orthorhombic CuV5 (Cmmm)
functional: r²SCAN
volume: 13.0 Å³ per atom

rhombohedral InAu3Sc4 (R-3m), at 4.5 GPa
functional: PET-OMat-S (machine-learned potential)
volume: 19.6 Å³ per atom

tetragonal ScSrSb (I4/mmm)
functional: r²SCAN
volume: 30.4 Å³ per atom

monoclinic NiCuO2 (C2/m), +0.5% biaxial strain in the (001) plane
functional: r²SCAN
remark: doubtful
volume: 9.6 Å³ per atom